According to GGA-PBEsol, tetragonal BaSrCa2Sb2O (space group I4mm, No. 107) has a cell volume per atom of 28.3 Å3/atom.